a single Hf adatom at a close-packed step of Au(100) by r2SCAN+rVV10 (remark: the adatom is metastable, as it's lower once it enters or rearranges the surface) -> first-neighbor distance to Au at the foot of the step 2.63 angstrom, Bader charge at the step's foot 1.81 e, absolute Hirshfeld spin magnetic moment at the base of the step 0.00 μB